First-principles data

| Crystal | System | Theory | Remark | Quadrupole coupling C_Q of ¹⁷O [MHz] |
|---|---|---|---|---|
| amorphous InGaZnO4 of low density (5.24 g/cm³) | O atom (bonded to 1 In, 1 Ga and 1 Zn; 3.31 Å from the defect) at interstitial H (charge +1; as a hydroxyl; nearest metals Zn at 2.4 Å, In at 2.6 Å, In at 2.9 Å, In at 3.1 Å and Ga at 3.2 Å) | HSE06 on r2SCAN geometries | such values missed their lab check; a learned potential made the glass | 5.29 |